Calculated properties

[r²SCAN ΔSCF] amorphous In-Ga-Zn oxide (In:Ga:Zn = 2:1:1), O atom (of a hydroxyl; neighbours Ga at 1.94 Å (which has 5 O), In at 2.20 Å (6 O); H at 0.985 Å; 0.99 Å from the defect) at interstitial H (charge -1; as a hydroxyl; nearest metals Ga at 2.5 Å, Ga at 2.6 Å, In at 2.7 Å, In at 2.7 Å and In at 2.8 Å) (remark: a learned potential made the glass; metals trap two of the electrons, and in HSE06 such forms are almost never as stable as charge +1; includes a lasting rearrangement of the glass; without the cell's charged background, about 0.2 eV higher per unit of positive charge): O 1s binding energy relative to the average for oxygen in the defect-free film = 0.63 eV
[r²SCAN] silicon dangling bond with three oxygen back bonds near the interface between SiO2 and Si(001) (model 2), 2.6 Å into the amorphous SiO2 from interface 1, total charge 0, reaction: Si• + H2O → Si-OH + H (remark: one path at one site in one model; only H's modes are counted; not checked against measurements): ΔE_ZPE‡ (forward, H) = -0.178 eV, forward-barrier shift from zero-point motion with deuterium = -0.126 eV, ZPVE correction to the reverse reaction barrier with H = 0.076 eV, ZPE correction to the reverse activation energy (D) = 0.054 eV, zero-point energy correction to the reaction energy, with hydrogen = -0.254 eV, zero-point energy contribution to ΔE of reaction, with deuterium = -0.180 eV
[r²SCAN+rVV10] adsorbate-free W(110), surface W atom (bonded to 10 W, and to Cl of the adsorbate; level with the adsorbate-free surface's top heavy atom; one of 4 alike) beside reacted SiH2Cl2 (split into SiH2 (on W) and 2 × Cl (on W)), adsorbed at an areal density of 0.88/nm² (remark: other products may be lower): lower end of the W–W bond-length range = 2.65 Å, longest W–W bond length = 3.14 Å, tungsten–chlorine bond distance to the adsorbate = 2.52 Å
[r²SCAN] monoclinic HfO2 in P21/c, Sn on Hf's site next to interstitial F, charge -1 (remark: such values missed their lab check): initial-state chemical shift of the oxygen 1s binding energy for one atom 3.4 Å from the centre of the defect, referenced to the perfect lattice = -0.29 eV, initial-state ΔEB(O 1s), defective minus perfect crystal, for a single atom 3.6 Å from the defect centre (lower signed value of 2 site types there) = -0.43 eV, initial-state O 1s core-level binding energy shift relative to the pristine crystal for an atom 3.6 Å from the defect center (higher value of 2 inequivalent site types at that distance) = 0.08 eV, initial-state ΔEB(O 1s), defective minus perfect crystal, for a single atom 4.0 Å from the defect centre (lower signed value of 2 site types there) = -0.28 eV, initial-state O 1s core-level binding energy shift relative to the pristine crystal for an atom 4.0 Å from the defect center (higher value of 2 inequivalent site types at that distance) = 0.01 eV, initial-state chemical shift of the oxygen 1s binding energy for one atom 4.3 Å from the centre of the defect, referenced to the perfect lattice = -0.56 eV
[rev-vdW-DF2] scission of surface-bound CNH2 into surface-bound NH2 and a carbon adatom on Ru(0001) (remark: this method missed its lab check): activation energy from the adsorbed reactant = 1.39 eV
[RPBE] GaAs in F-43m, tensile loading in the [111] direction, uniaxial stress state (remark: not checked against measurements): engineering strain at the peak of the tensile stress–strain curve = 14 %
[RPBE at r²SCAN's lattice] β-Si3N4 in P63/m, Si on N's site next to a vacancy of N, charge +1, C1 symmetry, atom: the defect's Si, with 1 N and 3 Si as neighbours: highest local vibrational mode (LVM) frequency with only this atom allowed to move = 523 1/cm
[r²SCAN+rVV10] tetragonal (P42/nmc) Hf0.5Zr0.5O2 with Sn on 37.5% of the cation sites, stress-free, one quasi-random Sn12Hf10Zr10O64 cell: unit-cell volume per cation site = 34.28 Å³
[HSE06 on r²SCAN geometries] amorphous InGaZnO4 of low density (5.53 g/cm³), O atom (bonded to 2 Ga and 1 Zn; 3.03 Å from the defect) at an O vacancy holding one H (charge -1; as H on metal; the missing O was bonded to 1 In, 1 Ga and 2 Zn; nearest metals Zn at 1.9 Å, Ga at 1.9 Å, In at 2.3 Å, Zn at 2.4 Å and Ga at 3.5 Å) (remark: such values missed their lab check; a learned potential made the glass; it may ionize in a larger cell; metals trap two of the electrons, and in HSE06 such forms are almost never as stable as charge +1): ¹⁷O quadrupole coupling constant (C_Q) = 4.73 MHz
[HSE06] bixbyite In2O3, nitrogen incorporated on the oxygen sublattice neighboring nitrogen incorporated on the oxygen sublattice (N_{O}–N_{O}), lowest-energy structure taken separately for each charge (remark: the supercell may bias an open shell's anisotropy; not checked against measurements): lowest (most negative or least positive) strain derivative of the formation energy among defect orientations, (001) biaxial tension, charge state +2, Fermi level at the valence band maximum = -143 meV/%, biaxial strain coefficient of the defect formation energy ((001) plane, tensile positive), highest value over all orientations, charge state +2, Fermi energy at the valence-band edge = 21 meV/%, strain derivative of the defect formation energy for uniaxial stress along [110] (tensile strain positive), charge state +2, EF at the VBM, minimum over defect orientations = -48 meV/%, max ∂E_form/∂ε for [110] uniaxial stress, tension positive, maximum taken over orientations, charge state q = +2, εF = VBM = 38 meV/%
[transition-state theory on rev-vdW-DF2//r²SCAN+rVV10] a-Al2O3 slab with 7.2 surface OH per nm², reaction O-H* + MoO2Cl2 → O-MoO2Cl* + HCl at a full inhibitor layer of ethanethiol (bound by EtSH + OH* → C2H5S* + H2O; 4.5 per nm²), less one molecule per cell,, 1.11 nm² slab cell, gas phase at 10 Pa (remark: not checked against measurements; one patch of a glass that a learned potential made; the slab has a lower form; with estimated vibrations): log10 of the net rate per site in s⁻¹ at 250 °C, for this reaction in the absence of competing ones = 3.2, log10 of the net rate per site in s⁻¹ at 400 °C, for this reaction in the absence of competing ones = 2.2, log10 of the net rate per site in s⁻¹ at 550 °C, for this reaction in the absence of competing ones = 1.7
[rev-vdW-DF2//r²SCAN+rVV10] clean (111) surface of copper, removal of one surface atom as Cu(g), 0.66 nm² surface cell (remark: not checked against measurements; an upper bound): removal energy at the easiest site found, with any ligands taken from the surface = 4.41 eV
[one-shot HSE06 on r²SCAN+rVV10 orbitals and geometries] freestanding rutile-type TiO2 (P42/mnm) nanosheet with (100) faces and a thickness of 6 cation layers, 2×2 supercell, 8 H2O adsorbed on each surface per 54 Å² cell (remark: not checked against measurements; some molecules are loosely bound and turn easily; sensitive to the arrangement of H): ionisation potential shift relative to the clean slab (measured from the bulk valence band maximum, averaged over the two faces) = -1.47 eV
[r²SCAN ΔSCF] amorphous In-Ga-Zn oxide (In:Ga:Zn = 3:1:1), O atom (neighbours Ga at 1.94 Å (which has 4 O), In at 2.07 Å (4 O), In at 2.19 Å (6 O), In at 2.30 Å (6 O)), defect-free, quenched sample 2 (remark: not checked against measurements; a learned potential made the glass): O 1s binding energy relative to the average for oxygen in the defect-free film = 0.94 eV
[r²SCAN ΔSCF on r²SCAN+rVV10 geometries] Ir(111), with a quarter layer of O in fcc hollows (2×2), C atom (in C4H10AlO; bonded to 3 H and Al) of reacted AlMe2(OiPr) (split into C4H10AlO (on Ir and O) and CH3 (on O)), coverage 0.98 per nm² (remark: its lab check passed, but had no case like this; other products may be lower): C 1s core-electron binding energy (CEBE) from EF on a scale anchored to one measured line = 282.98 eV
[ωB97X-D3(BJ)] gaseous SnCl2(OMe), name: dichloro(methoxo)tin: q_Hirshfeld(Sn) = 0.56 e, Hirshfeld q_min(Cl) = -0.19 e, most positive Hirshfeld charge on a single Cl atom = -0.18 e, methoxo ligand charge (Hirshfeld) = -0.19 e, Hirshfeld spin population ρ_spin(Sn) = 0.56, lowest Hirshfeld spin population on a single Cl atom = 0.13
[transition-state theory on RPBE-D3(0) on r²SCAN+rVV10 geometries] single Kr atom on freestanding graphene with one N-substituted nanopore (six-carbon ring removed, all 6 rim C atoms replaced) (remark: not checked against measurements; rough, by a factor of ten or more; no tunnelling): log10 of the permeation rate per pore in s⁻¹ from the gas at 1 bar and 25 °C = -19.5, log10 of the permeation rate per pore in s⁻¹ from the gas at 1 bar and 400 °C = -5.4
[transition-state theory on r²SCAN+rVV10] a-SiO2 slab with 4.1 surface OH per nm², reaction O-H* + HfCl4 → O-HfCl3* + HCl at a full inhibitor layer of bis(dimethylamino)dimethylsilane (bound by SiMe2(NMe2)2 + H* → SiC4H12N* + C2H7N; 2.1 per nm²), less one molecule per cell,, 1.45 nm² slab cell, gas phase at 10 Pa (remark: not checked against measurements; an unconfirmed saddle; one patch of a glass that a learned potential made; the reference layer relaxed to a lower form; the slab has a lower form; with estimated vibrations): log10 of the net rate per site in s⁻¹ at 150 °C, for this reaction in the absence of competing ones = 4.0, log10 of the net rate per site in s⁻¹ at 250 °C, for this reaction in the absence of competing ones = 3.6, log10 of the net rate per site in s⁻¹ at 350 °C, for this reaction in the absence of competing ones = 2.9
[harmonic transition-state theory on r²SCAN+rVV10//rev-vdW-DF2] the reaction CH3CCH2* → CH2CCH2* + H* on Co(0001) (remark: the same calculation in rev-vdW-DF2 missed its lab check on barriers; the program warned about an electronic state): 300 °C reverse rate constant per site at unit coverages, log10(k/s⁻¹) = 8.3
[RPBE//rev-vdW-DF2] reaction W(CH3C(CH2)(CH3)N)((CH3)3CN)(N(CH3)2)2* → W((CH3)3CN)(N(CH3)2)2* + CH3C(CH2)(CH3)N* on Si-terminated tetragonal WSi2(112) (remark: this method puts whole depositions too far uphill): ΔEr (each adsorbed species calculated separately) = -1.45 eV
[harmonic transition-state theory on optB88-vdW//rev-vdW-DF2] reaction CH2CCH2* → CH2C* + CH2* on Ni-terminated δ-Ni2Si(100) (axes b < a < c) (remark: the same calculation in rev-vdW-DF2 missed its lab check on barriers): lg(k_fwd/s⁻¹) at 200 °C = 2.6, lg(k_fwd/s⁻¹) at 300 °C = 4.3, lg(k_fwd/s⁻¹) at 400 °C = 5.5, 300 °C reverse rate constant per site at unit coverages, log10(k/s⁻¹) = 7.5, log10 of the reaction probability per incident gas molecule at 300 °C = -0.1
[HSE06] wurtzite GaN, boron incorporated on the gallium sublattice neighboring a missing gallium atom (B_{Ga}–v_{Ga}), charge -2, spin 1/2, about C1 symmetry, nucleus: Ga with 4 N at 1.93 to 1.99 Å, 1.99 Å from the atom with the most spin (remark: the isotropic part lacks core polarization): ⁶⁹Ga A-tensor eigenvalue of least magnitude = -97.4 MHz, ⁶⁹Ga A-tensor eigenvalue of intermediate magnitude = -100 MHz, ⁶⁹Ga principal hyperfine coupling constant (largest in magnitude) = -104 MHz
[ωB97M-V//ωB97X-D3(BJ)] the gas-phase dissociation GaHMeCl → GaHCl + CH3 (remark: not checked against measurements): BDE(0 K) = 3.20 eV
[PBEsol on r²SCAN+rVV10 geometries] a shorted capacitor of tetragonal (P4mm) BaTiO3 (001) between Rh(001) electrodes, 17 cation planes thick, ending in BaO, fcc Rh strained to fit the film, abrupt single-domain model (remark: not checked against measurements; a band edge may be pinned at the Fermi level): out-of-plane internal field E_int in the film (positive if parallel to the polarization) = 1.1 MV/cm